Computed values

[PBEsol] Sc3In2N5 in R-3m, -2% uniaxial strain along [0001]: hole mass (harmonic mean over directions) = 0.394 m_e, energy relative to the unstrained cell = 5.251 meV/atom, uniaxial stress, positive in tension = -6.893 GPa
[r²SCAN] Mg₃CTe in Pm-3m, biaxially strained by -2.4% in the (001) plane: volume = 17.3 Å³/atom
[WC] GeS in P6₃/mmc: density of states within about 0.2 eV of the Fermi level = 0.143 states/eV per atom
[PBEsol] Ta₂Nb₃CN₄ in Cm: energy of formation = -1.16 eV/atom